Within HSE12, the GaIn2Mg3Ca3(10-10) surface (space group P-62m, hexagonal) (13.7 Å film) is found to have a theoretical band gap of 0.00 eV.

ZnHgMgTe3 (space group Imm2, orthorhombic) was studied in HSE, where its theoretical band gap equals 1.59 eV.

the VCrTlI6(11-20) surface (space group P312, trigonal) (14.2 Å film) was studied in r²SCAN, where its theoretical band gap equals 0.19 eV.

Within r²SCAN+SOC, the ordered Zr0.75Ti0.25As(11-20) surface (space group P3m1, trigonal) (5.6 Å film) is found to have a theoretical band gap of 0.00 eV.